Relaxed structures from a DFT study of an ordered monolayer of the carboxylic acid C7H6O2 (R-COOH → RCOO* + H*, R = phenyl, H* on a surface anion) on bare rutile GeO2(110)

They can include metastable forms, forms that only their symmetry keeps from distorting, and reference structures, such as a clean host or a free molecule. Many lattices were held, and may come from another functional. Learned potentials proposed many of the starting structures, and made any amorphous part.

A slab (7 C, 16 Ge, 6 H and 34 O atoms), relaxed in rev-vdW-DF2 with the first 24 atoms held:
63
Lattice="-5.9684 3.3609 0 -4.6508 -3.3609 0 0 0 36" pbc="T T F"
O -6.474 -0.84 1
O -4.149 0.84 1
Ge -5.311 0 2.067
Ge -2.986 1.681 2.067
O -4.167 -1.585 2.162
O -8.781 -0.097 2.163
O -1.841 0.096 2.162
O -6.456 1.584 2.163
Ge -2.327 -1.681 2.459
Ge -0.002 0 2.459
O -6.474 -0.841 3.44
O -4.149 0.84 3.44
O -2.328 -1.681 4.256
O -0.002 0 4.256
Ge -6.475 -0.841 5.282
Ge -4.149 0.84 5.282
O -4.598 -0.989 5.391
O -8.351 -0.693 5.39
O -2.272 0.692 5.391
O -6.026 0.988 5.39
Ge -3.49 -2.521 5.512
Ge -1.165 -0.841 5.512
O -2.328 -1.681 6.677
O -0.002 -0.001 6.677
O -6.468 -0.848 7.296
O -4.155 0.843 7.297
Ge -5.313 -0.002 8.52
Ge -2.986 1.68 8.505
O -4.192 -1.537 8.577
O -8.749 -0.133 8.57
Ge -0.002 -0.002 8.618
O -1.876 0.13 8.577
O -6.431 1.535 8.572
Ge -8.295 1.678 8.657
O -6.487 -0.856 9.767
O -4.143 0.858 9.764
O -5.968 3.355 10.479
O -8.29 1.672 10.576
O -4.591 -0.986 11.634
Ge -6.457 -0.849 11.68
Ge -4.173 0.847 11.668
O -6.038 0.982 11.655
Ge -1.126 -0.808 11.779
O -8.323 -0.706 11.822
O -2.306 0.707 11.818
Ge -9.494 0.806 11.786
O -4.658 -3.356 12.965
O -8.286 1.677 13.064
H -2.772 -1.01 13.619
O -6.265 -0.666 13.667
O -4.349 0.624 13.664
C -5.363 0.049 14.229
H -4.521 2.179 15.61
C -5.489 0.253 15.691
H -6.514 -1.615 16.025
C -5 1.441 16.256
C -6.135 -0.702 16.488
C -5.172 1.673 17.619
C -6.268 -0.478 17.857
H -4.82 2.61 18.057
C -5.797 0.712 18.42
H -6.752 -1.228 18.485
H -5.92 0.894 19.491

A slab (7 C, 16 Ge, 6 H and 34 O atoms), relaxed in rev-vdW-DF2 with the first 24 atoms held:
63
Lattice="4.6508 3.3609 0 -3.643 5.0413 0 0 0 36" pbc="T T F"
O 0.502 4.201 1
O 2.828 5.882 1
Ge -0.661 3.361 2.067
Ge 1.665 5.041 2.067
O 0.484 1.776 2.162
O 2.809 3.457 2.162
O -1.805 4.944 2.163
O 0.52 6.625 2.163
Ge 2.324 1.68 2.459
Ge 4.649 3.361 2.459
O 0.502 4.2 3.44
O 2.827 5.881 3.44
O 2.323 1.68 4.256
O 4.649 3.361 4.256
Ge 0.501 4.2 5.282
Ge 2.827 5.881 5.282
O 0.053 2.372 5.391
O 2.378 4.053 5.391
O -1.375 4.349 5.39
O 0.95 6.029 5.39
Ge 1.161 0.84 5.512
Ge 3.486 2.52 5.512
O 2.323 1.68 6.677
O 4.649 3.36 6.677
O 0.509 4.197 7.294
O 2.827 5.872 7.3
Ge -0.66 3.358 8.502
Ge 1.666 5.038 8.523
O 0.459 1.818 8.575
O 2.777 3.491 8.594
O -1.77 4.903 8.552
Ge -3.64 5.038 8.619
O 0.546 6.577 8.577
Ge -1.32 6.714 8.657
O -1.813 2.538 9.774
O 0.481 4.195 9.759
O -3.61 5.027 10.482
O -1.326 6.679 10.578
O 2.382 4.04 11.601
Ge 0.517 4.197 11.653
Ge 2.828 5.865 11.695
O 0.946 6.01 11.674
O 0.052 2.39 11.813
Ge -2.519 5.83 11.814
Ge -0.115 7.577 11.756
O -1.34 4.321 11.854
O 4.618 3.346 12.968
O -1.308 6.712 13.067
H 1.844 2.331 13.608
O 0.828 4.256 13.668
O 2.637 5.689 13.669
C 1.745 4.968 14.238
C 1.783 4.909 15.719
H -0.741 1.891 15.81
H -0.336 4.539 15.893
C 0.603 4.666 16.437
C 3.002 5.074 16.391
C 0.645 4.609 17.828
C 3.04 4.98 17.781
H -0.658 1.721 18.305
H -0.277 4.442 18.391
C 1.862 4.757 18.5
H 1.893 4.695 19.59
